Computed values

β-Si3N4(0001) functionalized with NH2 at 6.0/nm² and NH at 6.0/nm², band of the C-C stretch of CH3 bonded to C (mixed with the Si-N stretch of NH bonded to Hf and Si; N-C stretch of CH2 bonded to C and N; the lower in wavenumber of 2 such; one mode per cell) at the reacting site before the step N-Hf(NH2)(NEtMe)2* + NH3 → N-Hf(NH2)2(NEtMe)* + HNEtMe (earlier: Hf(NEtMe)4 binds at N-H and loses NEtMe as HNEtMe, then NH3 replaces the grafted group's NEtMe with NH2, releasing HNEtMe), cell area 1.5 nm² | GGA-PBEsol (remark: not checked against measurements) | IR band intensity per simulation cell (electric field along the surface normal): 0.5 km/mol
Se-doped 4H-SiC (P6₃mc, 3.0×10²¹ cm⁻³, 6.25% of Si sites substituted), periodic array of neutral dopants, site beside 4 C (quasi-cubic), at the undoped r2SCAN lattice, site symmetry m | r²SCAN (remark: not checked against measurements; another form is close in energy, and other methods may prefer it) | mean NN distance d_NN of Se: 2.083 Å | shortest distance from Se to an atom in its first coordination shell: 1.940 Å | longest bond length around Se: 2.445 Å | deviation of the selenium position from the ideal site: 0.17 Å | average bond length of the replaced host atom before doping: 1.885 Å | mean linear eigenstrain of the cell: 0.789 %
niobium diboride in P6/mmm, #191, interstitial titanium diffusion | r²SCAN | Bader charge on Ti in the most stable configuration: 0.96 e | Ti magnetic moment in the lowest-energy configuration: 0 μB | relaxation volume in the lowest-energy state: 24.2 Å3 | minimum Ti-B distance in the ground state: 2.00 Å
α-cristobalite SiO2(101) with 4.9 single silanols per nm², gain peak (mostly the O-H stretch of hydrogen-bonded OH bonded to Si) in the infrared difference spectrum (after less before, reacting groups only, field normal to the surface, 20 cm-1 line width) of the step O-SiMe3* + InMe3 → O-InMe2* + SiMe4 (earlier: SiMe3(NMe2) binds at O-H and loses NMe2 as HNMe2), 1.6 nm² cell | r²SCAN+rVV10 (remark: not checked against measurements; the product may have lower forms) | IR intensity gained per cell (single-line equivalent at equal height): 5.9 km/mol
clean (110) surface of GaAs, surface Ga atom (bonded to 3 As, and to N of the adsorbate; 0.1 Å below the adsorbate-free surface's top heavy atom; one of 2 alike) beside the adsorbed product of the step Ti(NMe2)4 → Ti(NMe2)3* + NMe2*, at a coverage of 0.74/nm² | r²SCAN ΔSCF on r²SCAN+rVV10 geometries (remark: its lab check passed, but had no case like this; the product may have lower forms) | Ga 2p3/2 relative binding energy (substrate line set to zero): -0.22 eV | initial-state Ga 2p3/2 chemical shift referenced to the substrate signal: -0.54 eV | final-state contribution to the Ga 2p3/2 core-level shift relative to the substrate peak: 0.32 eV
zinc blende AlN with Sr on 12.5% of the cation sites and Hf on 12.5% of the cation sites, stress-free, one quasi-random Al36Sr6Hf6N48 cell | r²SCAN (remark: not checked against measurements) | relative energy (wurtzite phase = 0): 74.9 meV per formula unit
gaseous Cu(thd)2, name: bis(2,2,6,6-tetramethyl-3,5-heptanedionato)copper | ωB97X-D3(BJ) | ZPE correction: 15.498 eV
dissociation of AlH(CH3)2* into AlH(CH3)* and CH3* on the Al/Ir-terminated IrAl(110) surface precovered with 15.6 Ir atoms per nm², surface cell area 1.02 nm² | harmonic transition-state theory on RPBE//rev-vdW-DF2 (remark: a bond is so stretched that an adsorbate may be little more than its pieces; a pose with a barely broken bond is lower; an adsorbed state may be short-lived; it may split as it lands; further bonds break past the saddle) | base-10 logarithm of the forward reaction rate constant in s⁻¹ at 200 °C: 8.8 | base-10 logarithm of the forward reaction rate constant in s⁻¹ at 300 °C: 9.4 | base-10 logarithm of the forward reaction rate constant in s⁻¹ at 400 °C: 9.9
aqueous conversion of [Fe(NO3)2(H2O)3] (pentagonal bipyramidal, quintet, ligand bound by 4 O) to [Fe(NO3)2(H2O)4] (octahedral, quintet, ligand bound by 2 O), balanced by liquid water; ligand, in any protonation state: nitrate | PBE0-D3(BJ)/SMD//B3LYP-D4 with no outer waters (remark: not checked against measurements) | standard-state Gibbs free energy change (25 °C): 11.1 kJ mol⁻¹
porous organosilicate glass (SiCOH) with two methyl groups to three Si (modelled as Si27C18O45H54), reaction Si-O + H2S → Si-SH + H-O of one molecule with one Si-O bond, at one 1.61 Å bond picked for a low transition state, with the attacked Si bonded to 4 O, and the leaving O to 2 Si at an angle of 146° to the bond | r²SCAN on r²SCAN+rVV10 geometries (remark: the same calculation in r2SCAN+rVV10 missed its lab check on reaction energies; the glass is a bond-switching model) | reaction energy relative to the gas-phase molecule and the pristine glass (negative = exothermic): 0.84 eV
the reaction CH3CH(CH3)O* → CH3CH(CH2)O* + H* on Si/Ti-terminated C54-TiSi2(131) (axes a < b < c) | rev-vdW-DF2 (remark: not checked against measurements) | ΔE of reaction with adsorbates at infinite separation: 0.16 eV
cobalt aluminide in Pm-3m, #221, relaxed (110)[001] shear, constant hydrostatic P = 8 GPa, stress and strain measured from the pressurized state | r²SCAN (remark: run without spin, though a magnetic state lies lower at the highest stress) | enthalpy per atom relative to the unsheared state at a shear strain of 21%: 231.0 meV per atom | enthalpy per atom relative to the unsheared state at a shear strain of 24.5%: 297.8 meV per atom | enthalpy per atom relative to the unsheared state at a shear strain of 28%: 367.0 meV per atom | enthalpy per atom relative to the unsheared state at a shear strain of 31.5%: 436.5 meV per atom | enthalpy per atom relative to the unsheared state at a shear strain of 35%: 505.2 meV per atom
reactant complex of the gas-phase ligand exchange NbH3Cp2 + AlH3 → NbH4Cp + AlH2Cp, total electron spin 0 | r²SCAN-D4//ωB97X-D3(BJ) (remark: not checked against measurements) | relative enthalpy at 298 K (vs. separated reactants): -91.0 kJ mol⁻¹
the reaction CH3CHCH3* → CH3CCH3* + H* on Al-terminated NiAl(100) | rev-vdW-DF2 | transition-state C–H bond length for the bond being broken: 2.07 Å | abs(ν_imag) at the TS, rigid slab: 550 cm⁻¹ | net QTAIM charge on the adsorbate in the transition state: -1.23 e | change in forward activation energy on including zero-point energy: -0.20 eV
lone Ir adatom on stepped Ag(111) at the B step (triangular microfacet) | transition-state theory on r²SCAN+rVV10 (remark: this method missed its lab check on barriers; the adatom is metastable, as it's lower once it enters or rearranges the surface; functionals disagree on its spin; only a scale, as the barrier is under 3 kT) | adatom jump rate per path on the terrace at 25 °C: 5.1e+11 s⁻¹ | adatom jump rate per path on the terrace at 100 °C: 6.1e+11 s⁻¹ | adatom jump rate per path on the terrace at 250 °C: 7.4e+11 s⁻¹ | adatom jump rate per path on the terrace at 400 °C: 8.2e+11 s⁻¹
bare Al(111), reaction Me* → CH2* + H* (ligand's decomposition on a metal; following CH4 → Me* + H), 1.10 nm² cell | rev-vdW-DF2//r²SCAN+rVV10 | energy barrier: 1.81 eV | reverse activation energy: 0.91 eV
PbZrO3 in Pbam, Re on Pb's site, on the 4h site with 8 O neighbours at a mean 2.73 Å | r²SCAN | Bader charge of the Re atom in charge state +5: 3.07 e | Bader charge of the Re atom in charge state +4: 2.81 e | Bader charge of the Re atom in charge state +3: 2.44 e | Bader charge of the Re atom in charge state +2: 2.19 e | Bader charge of the Re atom in charge state 0: 1.30 e | Bader charge of the Re atom in charge state -1: 0.95 e
C on Si's site near the interface of SiO2 on 4H-SiC(1-100), 1.3 Å into the 4H-SiC from interface 2, at a site bonded to 3 C + 1 O, Fermi level at the VBM of 4H-SiC, against graphite and Si | r²SCAN (remark: one site in one model; not checked against measurements) | formation energy (q = +1): 5.22 eV | formation energy (q = 0): 4.74 eV | formation energy (q = -1): 8.10 eV | formation energy (q = -2): 11.19 eV
a single Bi adatom at an A step (with a square microfacet) of Ni(111) | r²SCAN+rVV10 (remark: this method missed its lab check on metal adatoms) | E_ads at the step foot (vs. free atom, negative = bound): -4.471 eV
gas-phase reaction of Rh(C2H4)(acac) with HF to give RhH(C2H4)(acac)F, acac: acetylacetonate | ωB97M-V//ωB97X-D3(BJ) (remark: this method missed its lab check on transition metals' reaction enthalpies; a species has a lower, rearranged form) | enthalpy change from reactants to products at 298 K: -49.6 kJ mol⁻¹ | reaction free energy ΔG at 100 °C and 1 bar: 3.5 kJ mol⁻¹ | reaction free energy ΔG at 200 °C and 1 bar: 17.9 kJ mol⁻¹ | reaction free energy ΔG at 300 °C and 1 bar: 32.2 kJ mol⁻¹ | reaction free energy ΔG at 400 °C and 1 bar: 46.4 kJ mol⁻¹
Pt(111) (clean surface), ordered monolayer of the alkyne C8H6 (R-C≡CH → RCC* + ½ H2, R = phenyl), 1-molecule cell, 3.75 molecules/nm² | rev-vdW-DF2 | average number of bonds between adsorbate and surface, N_b: 4 per molecule | mean molecule–substrate carbon–platinum bond distance: 2.07 Å
interstitial-type O defect near the interface of an orthorhombic Hf0.5Zr0.5O2(100) layer on non-crystalline SiO2, 5.6 Å into the orthorhombic Hf0.5Zr0.5O2 from interface 2, bonded to 2 Hf + 1 O at charge 0, bonded to 2 Hf + 1 Zr at charge -2 | TASK (remark: one site in one model; the same calculation in HSE06 missed its lab check) | CTL (0/-2) relative to the o-Hf0.5Zr0.5O2 VBM: 1.56 eV
interstitial H in amorphous In2O3 (in cells of 150 atoms), mean of the values at the individual sites | HISS (remark: a learned potential made the glass; not checked against measurements; leaves out levels buried in the valence band, so may be too shallow; some of its traps are shallow in r2SCAN, and may ionise in a larger cell) | KS defect level (filled) relative to CBM, q = -1, hydroxyl configuration beside two trapped electrons: -0.84 eV
amorphous phase of InGaZnO4 (3 K/ps quench), Zn atom (neighbours O at 1.97, 1.99 and 2.02 Å; H at 1.66 Å; nearest metal Zn at 3.02 Å; 1.66 Å from the defect) at an O vacancy holding one H (charge -1; as H on metal; the missing O was bonded to 2 In and 2 Zn; nearest metals In at 1.7 Å, Zn at 1.9 Å, In at 2.1 Å, Zn at 2.4 Å and Ga at 3.4 Å) | r²SCAN ΔSCF (remark: not checked against measurements; a learned potential made the glass; it may ionize in a larger cell; metals trap two of the electrons, and in HSE06 such forms are almost never as stable as charge +1; without the cell's charged background, about 0.2 eV higher per unit of positive charge) | Zn 2p BE shift vs. mean Zn BE of the defect-free film: 0.07 eV
adsorbed niobium cluster of 3 atoms on clean distorted cubic TaN(100) | GGA-PBEsol (remark: a soft, vacancy-free slab, unlike the real crystal; the same calculation in r2SCAN+rVV10 missed its lab check; reactions weren't searched for, so a lower one may exist) | energy of the configuration with broken surface bonds relative to the lowest-energy intact one: -0.19 eV
baddeleyite-type hafnium oxide, fluorine in an interstitial position next to a niobium-for-hafnium substitution, charge -1, spin 1/2, about C1 symmetry, nucleus: O with 1 Nb at 2.04 Å, 2 Hf at 2.09 to 2.15 Å and 1 F at 2.26 Å, 2.04 Å from the atom with the most spin | r²SCAN on HSE06 geometries | ¹⁷O quadrupole coupling constant: 3.32 MHz | net unpaired spin inside the atomic Voronoi polyhedron: 0.023 electrons
freestanding (010) film of orthorhombic TiO2 (brookite, space group Pbca) with a thickness of 6 cation layers, planes indexed using lattice constants 9.2, 5.4, 5.1 Å, after adsorption of 2 H2O on each face of the 47 Å² cell | one-shot HSE06 on r²SCAN+rVV10 orbitals and geometries (remark: the same calculation in r2SCAN+rVV10 missed its lab check) | surface energy γ (mean of both faces, relative to the crystal and free H2O at 0 K): 0.21 J/m^2 | adsorption energy per H2O relative to the bare film (negative if favorable): -1.026 eV
silicon carbide in P63mc, #186, Mg_Si at the Si core of the Frank partial bounding an intrinsic stacking fault, 4H polytype, b = 1/4[0001], line direction ⟨11-20⟩, fault plane (0001), lowest-energy core found, one defect every 12.3 Å along the line | r²SCAN | d_min(Mg–X) in bulk, X = any neighboring atom, charge state -2: 2.08 Å | q_Löwdin(Mg), bulk, defect charge -2: 1.58 e
Ir(MeCp)(chd) adsorbed on Ir(211) precovered with 7.7 NH per nm², 1.82 nm² cell, chd: 1,3-cyclohexadiene | rev-vdW-DF2 (remark: a rough estimate, and no saddle; the path's top lies elsewhere) | ΔE_pen of the molecule through the layer, relative to the free gas-phase molecule: 0.86 eV
amorphous mixed oxide of indium, gallium and zinc in the atomic proportions 1:3:6, O atom (bonded to 1 Ga and 2 Zn; to 1 Ga and 3 Zn without the defect; 3.93 Å from the defect) at an O vacancy with one H 2.3 Å away (charge -1; as H on metal; the missing O was bonded to 1 Ga and 3 Zn; the metals nearest to the vacant site are Ga at 1.5 Å, Zn at 1.7 Å, Zn at 1.7 Å, Zn at 2.6 Å and In at 3.4 Å) | r²SCAN (remark: such values missed their lab check; a learned potential made the glass; metals trap two of the electrons, and in HSE06 such forms are almost never as stable as charge +1) | electric quadrupole coupling constant C_Q of the O-17 nucleus: 4.12 MHz | EFG asymmetry parameter η: 0.71
baddeleyite (zirconia), arsenic-for-zirconium substitution, total magnetic moment 1 μB for q = -2 and 0 μB for q = -3 | HISS (remark: one charge is never the lowest (negative U); the same atoms are lower as another defect) | mass-weighted displacement ΔQ between charge states -2 and -3: 3.26 amu^½ Å | largest atomic displacement between the -2 and -3 charge states: 0.24 Å
adsorbate-free Mo (110) facet, C atom (bonded to O and 2 C, and to Mo of the surface; C-O 1.40 Å, C-C 1.46 to 1.51 Å, C-surface Mo 2.22 Å; one of 2 alike) of intact adsorbed Ru(acac)3, at a coverage of 0.65/nm² | r²SCAN on r²SCAN+rVV10 geometries (remark: partly dissociated, with a bond stretched by over 18%; at best metastable, as a reacted form is lower) | ground-state q_Bader(C): 0.33 e | Q_Bader of C (final state, incl. core-hole charge): -0.61 e | number of electrons gained by the adsorbate on core-hole formation from Bader analysis, which overestimates the charge transfer: 0.86 | range of initial-state C 1s core-level shifts among like atoms (max − min): 0.08 eV